With PBE0-D3(BJ)//ωB97X-D3(BJ), we obtain for the electron-attachment-induced fragmentation of vapor-phase CHClBr into CHCl⁻ and neutral Br (remark: not checked against measurements) a thermodynamic energy threshold E_thr at 0 K of 1.92 eV. With CCSD(T)//ωB97X-D3(BJ), we obtain for electron-impact ion-pair formation from gas-phase SOF4 giving SF4⁺ and O⁻ (remark: not checked against measurements) a thermodynamic energy threshold E_thr at 0 K of 14.08 eV.